Calculated properties

When Si-doped m-HfO2 (P21/c), 6.25 cat% Si (epitaxially strained to the (111) plane of the polar phase at -1% biaxial strain, in its own lowest-energy orientation, single Hf30Si2O64 SQS) is calculated with r2SCAN+rVV10 (remark: the monoclinic phase is strongly distorted), the effective coordination number of Si is 4.9, the average length of bonds to Si is 1.744 angstrom, the effective coordination number of Hf is 6.2, the average length of bonds to Hf is 2.107 angstrom, the effective coordination number of O is 3.0 and the average length of bonds to O is 2.066 angstrom.